First-principles data

ωB97M-V//r2SCAN+rVV10 predicts that H<sub>2</sub>O on F-terminated monoclinic ZrO<sub>2</sub>(-111), 18.0 F per nm² (coverage 0.75 per nm², intact) (remark: not checked against measurements; the surface is metastable, as it has a lower form; a bond of the surface opens) has a binding energy to the surface (negative if bound) of -1.11 eV. HSE06-D3//r2SCAN+rVV10 predicts that tBuCOOH adsorbed on dried amorphous SiO2, with strained, exposed Si and 1.4 free OH per nm² (coverage 0.69 per nm², intact) (remark: the same calculation in r2SCAN+rVV10 missed its lab check; one small patch, and a learned potential made the glass; the surface is metastable, as it has a lower form; at best metastable, as a reacted form is lower in r2SCAN+rVV10) has a binding energy to the surface (negative if bound) of -1.71 eV.